First-principles data

calcium difluoride (CaF2) in #225, Na substituting for Ca complexed with Y substituting for Ca (Na_Ca–Y_Ca), charge 0, atom: Na with 8 F at 2.37 to 2.52 Å, part of the defect by PBEsol ΔSCF on r²SCAN geometries (remark: such values missed their lab check, which had only other elements) => Na 1s core-level shift with respect to Na_Ca in the -1 charge state 0.49 eV
cuprite (dicopper oxide), Na substituting for Cu complexed with Na substituting for Cu (Na_Cu–Na_Cu), charge 0, atom: Na with 4 O at 2.19 to 2.44 Å, part of the defect by PBEsol ΔSCF on r²SCAN geometries (remark: such values missed their lab check, which had only other elements) => Na 1s core-level shift with respect to Na_Cu in the 0 charge state -0.11 eV